Simulation summary

With transition-state theory on optB88-vdW//r2SCAN+rVV10, we obtain for the reaction MoCl5 → MoCl4* + Cl* at a full inhibitor layer of trimethoxy(propyl)silane (bound by Si(nPr)(OMe)3 → SiC5H13O2* + CH2O* + ½ H2; 2.0 per nm²), less one molecule per cell, on pristine W(110) (1.48 nm² cell, gas at 10 Pa) (remark: not checked against measurements; from a constrained structure, not a true saddle; other bonds change too; the reference layer relaxed to a lower form; with estimated vibrations) a log10(k_−1/s⁻¹) for the reverse step at 400 °C of 8.5.